First-principles data

α-In2Se3-type In2SSe2 QL, atomic order S-In-Se-In-Se (bottom first), relaxation started from the polar configuration with the tetrahedral metal site below the octahedral one
functional: r²SCAN+rVV10
remark: not checked against measurements; another form is lower than the polar one
thickness between its outer atomic planes: 6.64 Å
height of the middle anion above the metals' mean: 0.402 Å
out-of-plane 2D polarization (positive upward): -11.27 pC/m
electrostatic potential step (vacuum above minus below): -1.273 V